| Crystal | Symmetry | Theory | Magnetic moment [μB per atom] |
|---|---|---|---|
| NaV2O5 | Pmmn | r2SCAN+U | 0.00 |